DFT results

Formula & Space group & Case & Theory & Result \\
\hline
FeN3O3Br & P63mc & - & HISS & calculated smallest direct gap 2.902 eV \\
Cu2SnTe3 & Cm & Imm2 order & r²SCAN & density of states within about 0.4 eV of the Fermi level 0.169 states/eV per atom \\